Task: estimate the HSE06 ΔSCF on r2SCAN+rVV10 geometries result for a C atom (bonded to O, and to Ga of the surface) of intact adsorbed CO on bare In0.5Ga0.5As(110) (coverage 0.69 per nm²) (remark: not checked against measurements; the alloy is an ordered stand-in; less sure, as electrons probably drifted into a level that the hole pulls down).
Answer: core-level C 1s binding-energy shift (relative to C bonded to O in gaseous CO) -3.75 eV

Q: What does r2SCAN ΔSCF on r2SCAN+rVV10 geometries give for a C atom (bonded to 3 H and O) of intact adsorbed MeOH on α-quartz SiO2(0001) with 9.7 F per nm² (surface concentration Γ = 0.70 nm⁻²) (remark: not checked against measurements)?
A: The core-level C 1s binding-energy shift (relative to C bonded to 3 H and O in gaseous MeOH) is 0.61 eV, the initial-state part of the C 1s shift (relative to C bonded to 3 H and O in gaseous MeOH) is 1.45 eV and the final-state (screening) part of the C 1s shift (relative to C bonded to 3 H and O in gaseous MeOH) is -0.84 eV.

Q: What does r2SCAN ΔSCF on r2SCAN+rVV10 geometries give for a C atom (in C8H21HfO4; bonded to 3 H and C; C-C 1.51 Å) of reacted Hf(OEt)4 (turned into C8H21HfO4 (with H from the slab, on Ru)) on H-covered Ru(0001) (θ = 1 ML, fcc sites) (surface concentration Γ = 0.63 nm⁻²) (remark: not checked against measurements; other products may be lower; the hole is probably overscreened in this small cell)?
A: The core-level C 1s binding-energy shift (relative to C bonded to 3 H and C in gaseous Hf(OEt)4, after adding the adsorbate-free surface's work function) is -0.03 eV and the final-state (screening) part of the C 1s shift (relative to C bonded to 3 H and C in gaseous Hf(OEt)4, after adding the adsorbate-free surface's work function) is -1.13 eV.

Q: What does HSE06 ΔSCF on r2SCAN+rVV10 geometries give for a C atom (bonded to H, N and 2 C; one of 2 alike) of intact adsorbed SiH3(NiPr2) on clean Ge(100)-p(2×2) with buckled dimers (surface concentration Γ = 0.78 nm⁻²) (remark: not checked against measurements)?
A: The core-level C 1s binding-energy shift (relative to C bonded to H, N and 2 C in gaseous SiH3(NiPr2)) is -0.39 eV.

Task: estimate the HSE06 ΔSCF on r2SCAN+rVV10 geometries result for a C atom (in C16H40N4Ta, which has no bond to the surface; bonded to 2 H, N and C; one of 6 alike) of reacted Ta(NtBu)(NEt2)3 (turned into C16H40N4Ta (with H from the slab, with no bond to the surface)) on β-Si3N4(0001) with 6.0 OH and 6.0 NH per nm² (coverage 0.67 per nm²) (remark: not checked against measurements; the surface is metastable, as it has a lower form; other products may be lower).
Answer: core-level C 1s binding-energy shift (relative to C bonded to 2 H, N and C in gaseous Ta(NtBu)(NEt2)3, a mean over 6 such atoms) 0.82 eV

Q: What does HSE06 ΔSCF on r2SCAN+rVV10 geometries give for a C atom (in C6H18HfN3; bonded to 3 H and N; one of 6 alike) of reacted Hf(NMe2)4 (split into C6H18HfN3 (on Hf and O) and C2H7N (with H from the slab, with no bond to the surface)) on hydroxylated (-111) surface of monoclinic HfO₂ with 2.3 terminal and 2.3 bridging OH groups per nm² (surface concentration Γ = 0.76 nm⁻²) (remark: not checked against measurements; other products may be lower)?
A: The core-level C 1s binding-energy shift (relative to C bonded to 3 H and N in gaseous Hf(NMe2)4, a mean over 8 such atoms) is -0.28 eV.

Q: What does HSE06 ΔSCF on r2SCAN+rVV10 geometries give for a C atom (in C12H21O2Ti; bonded to 3 H and C; one of 5 alike) of the adsorbed product of the step O-H* + Ti(C5Me5)(OMe)3 → O-Ti(C5Me5)(OMe)2* + MeOH on surface-hydroxylated anatase TiO₂(001) (4.7 OH_t/nm²) (surface concentration Γ = 0.78 nm⁻²) (remark: not checked against measurements; the real surface's full reconstruction is left out; the product may have lower forms)?
A: The core-level C 1s binding-energy shift (relative to C bonded to 3 H and C in gaseous Ti(C5Me5)(OMe)3) is 0.20 eV.

Q: What does PBEsol ΔSCF on r2SCAN+rVV10 geometries give for a C atom (bonded to H, O and 2 C; one of 4 alike) of intact adsorbed Ti(OiPr)4 on clean Ir(111) (surface concentration Γ = 0.63 nm⁻²) (remark: not checked against measurements)?
A: The core-level C 1s binding-energy shift (relative to C bonded to H, O and 2 C in gaseous Ti(OiPr)4, after adding the adsorbate-free surface's work function) is -0.32 eV.